Calculated properties

HSE06 + spin-orbit coupling predicts that the InP–Zn$_{0.1875}$Cd$_{0.3125}$Mg$_{0.5}$Se heterointerface on InP(110) has a valence band offset E$_v$(first layer) − E$_v$(second layer) of 0.843 eV, a theoretical band gap of the first layer of 1.384 eV and a theoretical band gap of the second layer of 2.511 eV.

a dielectric-dependent hybrid + spin-orbit coupling gives the β-Ga$_{1.75}$Al$_{0.25}$O$_3$–β-AlGaO$_3$ heterointerface on β-Ga$_2$O$_3$($\bar{2}$01) (remark: this method failed a lab check: barrier for holes) a valence band offset E$_v$(first layer) − E$_v$(second layer) of 0.147 eV.

a dielectric-dependent hybrid + spin-orbit coupling predicts that the Sr$_{0.5}$Pb$_{0.5}$Sn$_{0.75}$Ti$_{0.25}$O$_3$–La$_{0.5}$Bi$_{0.5}$In$_{0.5}$Lu$_{0.5}$O$_3$ heterointerface on Sr$_{0.5}$Pb$_{0.5}$Sn$_{0.75}$Ti$_{0.25}$O$_3$(001) has a valence band offset E$_v$(first layer) − E$_v$(second layer) of -0.251 eV, a theoretical band gap of the first layer of 3.965 eV and a theoretical band gap of the second layer of 4.126 eV.

a dielectric-dependent hybrid + spin-orbit coupling gives the Bi$_{0.5}$La$_{0.5}$YO$_3$–LaInO$_3$ heterointerface on LaInO$_3$(001) a valence band offset E$_v$(first layer) − E$_v$(second layer) of 0.668 eV, a theoretical band gap of the first layer of 4.027 eV and a theoretical band gap of the second layer of 4.780 eV.

a dielectric-dependent hybrid + spin-orbit coupling predicts that the SrHfO$_3$–Sr$_{0.5}$Pb$_{0.5}$Sn$_{0.5}$Ti$_{0.5}$O$_3$ heterointerface on Sr$_{0.5}$Pb$_{0.5}$Sn$_{0.5}$Ti$_{0.5}$O$_3$(001) has a valence band offset E$_v$(first layer) − E$_v$(second layer) of -1.123 eV, a theoretical band gap of the first layer of 6.313 eV and a theoretical band gap of the second layer of 3.817 eV.

a dielectric-dependent hybrid + spin-orbit coupling predicts that the β-Al0.75In0.5Ga0.75O3–β-Ga1.75Al0.25O3 heterointerface on β-Ga1.75Al0.25O3(010) (remark: this method failed a lab check: barrier for holes) has a valence band offset E$_v$(first layer) − E$_v$(second layer) of 0.050 eV.

a dielectric-dependent hybrid + spin-orbit coupling predicts that the CaZrO$_3$–LaSc$_{0.25}$Al$_{0.75}$O$_3$ heterointerface on PbTiO$_3$(001) has a valence band offset E$_v$(first layer) − E$_v$(second layer) of -0.360 eV, a theoretical band gap of the first layer of 6.221 eV and a theoretical band gap of the second layer of 6.045 eV.

HSE06 + spin-orbit coupling gives the Hg$_{0.0625}$Zn$_{0.9375}$S$_{0.4375}$Se$_{0.5625}$–Ga$_{0.625}$Al$_{0.375}$As heterointerface on Ge(110) a valence band offset E$_v$(first layer) − E$_v$(second layer) of -0.945 eV, a theoretical band gap of the first layer of 2.260 eV and a theoretical band gap of the second layer of 1.813 eV.

a dielectric-dependent hybrid + spin-orbit coupling gives the β-In$_{0.25}$Al$_{0.75}$GaO$_3$–β-Al$_{1.25}$In$_{0.5}$Ga$_{0.25}$O$_3$ heterointerface on β-Ga$_2$O$_3$($\bar{2}$01) (remark: this method failed a lab check: barrier for holes) a valence band offset E$_v$(first layer) − E$_v$(second layer) of -0.068 eV.

a dielectric-dependent hybrid + spin-orbit coupling gives the Pb0.5Ba0.5TiO3–LaScO3 heterointerface on Pb0.5Ba0.5TiO3(001) a valence band offset E$_v$(first layer) − E$_v$(second layer) of 0.783 eV, a theoretical band gap of the first layer of 2.553 eV and a theoretical band gap of the second layer of 6.208 eV.

HSE06 + spin-orbit coupling gives the GaN–In$_{0.1875}$Al$_{0.625}$Ga$_{0.1875}$N heterointerface on GaN(0001) (remark: this method failed a lab check: barrier for holes) a valence band offset E$_v$(first layer) − E$_v$(second layer) of 0.254 eV.

a dielectric-dependent hybrid + spin-orbit coupling predicts that the PbHfO$_3$–Y$_{0.5}$La$_{0.5}$ScO$_3$ heterointerface on PrScO$_3$(001) has a valence band offset E$_v$(first layer) − E$_v$(second layer) of 0.779 eV, a theoretical band gap of the first layer of 3.424 eV and a theoretical band gap of the second layer of 6.226 eV.